With r2SCAN meta-GGA, we obtain for VPd8Pt2 (C2/m) a formation energy of -0.15 eV per atom. With r2SCAN meta-GGA, we obtain for Cr2BeB2 (P4/mbm) a magnetisation of 0.57 T and a spin polarisation at Fermi level of -97 %. With r2SCAN meta-GGA, we obtain for SrMgPdAg (R3m) a shear modulus of 22.6 GPa, a Young's modulus of 57.8 GPa, a Poisson ratio of 0.28, a density of 5.50 g/cm³, a hydrostatic bulk modulus of 41.7 GPa and a universal anisotropy index of 0.24. Calculations on NdYI6 (C2) with HSE06 hybrid DFT (remark: 4f levels left out) yield a computed band gap of 3.42 eV. With r2SCAN meta-GGA, we obtain for Pd3CuAs (P21/m) a states at the Fermi level per eV per atom of its element (Pd 4d) of 0.28, a states at the Fermi level per eV per atom of its element (Cu 3d) of 0.15, a states at the Fermi level per eV per atom of its element (As 4s) of 0.086 and a states at the Fermi level per eV per atom of its element (As 4p) of 0.42. Calculations on Ag2SnSe2 (R-3m) with r2SCAN meta-GGA yield a shear modulus of 14.6 GPa, a Young's modulus of 40.5 GPa, a Poisson ratio of 0.39, a density of 7.15 g/cm³, a hydrostatic bulk modulus of 60.2 GPa and a universal anisotropy index of 14. Calculations on Er2S3 (Pnma) with r2SCAN meta-GGA yield a formation energy of -2.38 eV per atom. Calculations on Sc3RhZn (Cmcm) with r2SCAN meta-GGA yield a mean Bader basin volume (Sc) of 14.2 Å³, a mean Bader basin volume (Rh) of 29.9 Å³ and a mean Bader basin volume (Zn) of 22.7 Å³. Calculations on BaZn2Sn2 (I4/mmm) with r2SCAN meta-GGA yield a reflectance (450 nm) of 59 %, a reflectance (550 nm) of 58 %, a reflectance (633 nm) of 54 % and a reflectance (650 nm) of 55 %. Calculations on C12H4Br4O2 (P21/c) with HSE06 hybrid DFT yield a computed least direct gap of 1.65 eV and a computed band gap with spin-orbit coupling of 1.51 eV. Calculations on Ca3Pd2Au9 (Immm) with r2SCAN meta-GGA yield an interband ε2 (3 eV) of 9.6 and an interband ε2 (5 eV) of 4.9. With r2SCAN meta-GGA, we obtain for Na2Sc2TcO6 (C2/m) a volume of 12.5 Å³ per atom. Calculations on NaPrTe2 (Fd-3m) with r2SCAN+rVV10 yield an electrons per atom (filled shells, Pr 5d) of 1.9, an electrons per atom (filled shells, Te 5s) of 1.7, a band centre from the valence band top (filled shells, Te 5s) of -10.01 eV, an electrons per atom (filled shells, Te 5p) of 4.8 and a band centre from the valence band top (filled shells, Te 5p) of -1.58 eV. With r2SCAN meta-GGA, we obtain for Zr3NbZn4 (P4/mmm) a formation energy of -0.22 eV per atom. With r2SCAN meta-GGA, we obtain for Mg5Au2Zn (Pbam) a formation energy of -0.37 eV per atom. Calculations on triclinic rubidium niobate with r2SCAN meta-GGA yield an electrons per atom (filled shells, Rb 4p) of 6.0, a band centre from the valence band top (filled shells, Rb 4p) of -8.84 eV, an electrons per atom (filled shells, Nb 4d) of 2.6, a band centre from the valence band top (filled shells, Nb 4d) of -3.01 eV, an electrons per atom (filled shells, O 2p) of 4.9 and a band centre from the valence band top (filled shells, O 2p) of -1.71 eV. Calculations on Hf4NbN4 (I4/m) with r2SCAN meta-GGA yield a formation energy of -1.66 eV per atom. Calculations on ErCuW2O8 (P-1) with r2SCAN meta-GGA yield an electrons per atom (filled shells, Er 5d) of 1.1, a band centre from the valence band top (filled shells, Er 5d) of -5.58 eV, an electrons per atom (filled shells, Cu 3d) of 9.6, a band centre from the valence band top (filled shells, Cu 3d) of -0.83 eV, an electrons per atom (filled shells, W 5d) of 3.1 and a band centre from the valence band top (filled shells, W 5d) of -6.50 eV. With r2SCAN+rVV10, we obtain for C12H16Br2CuN2O3 (P-1) a field gradient Vzz (Cu) of -12.3 ×10²¹ V/m², a field gradient's asymmetry (Cu) of 0.36, a quadrupole coupling size (Cu) of 65.2 MHz and a highest NQR line (Cu) of 33.3 MHz. With r2SCAN meta-GGA, we obtain for CoRh2Ir (I4/mmm) an interband ε2 (3 eV) of 17 and an interband ε2 (5 eV) of 5.3. Calculations on Na2PaNpO6 (P21/c) with r2SCAN meta-GGA yield a computed least direct gap of 1.14 eV and a computed band gap with spin-orbit coupling of 0.97 eV. Calculations on CaLaAu2Zn2 (P-3m1) with r2SCAN meta-GGA yield a mean Bader charge (Ca) of 1.41 e, a mean Bader charge (La) of 1.58 e, a mean Bader charge (Au) of -1.39 e and a mean Bader charge (Zn) of -0.11 e. With r2SCAN meta-GGA, we obtain for Ca2ScRh5Si2 (P4/mbm) a field gradient Vzz (Ca) of 3.05 ×10²¹ V/m², a field gradient's asymmetry (Ca) of 0.50, a quadrupole coupling size (Ca) of 3.01 MHz, a highest NQR line (Ca) of 0.629 MHz, a field gradient Vzz (Sc) of -0.37 ×10²¹ V/m² and a field gradient's asymmetry (Sc) of 0.00. With r2SCAN + spin-orbit coupling, we obtain for P3N3Cl3F3 (Cmc21) a r2SCAN gap with the coupling of 5.93 eV.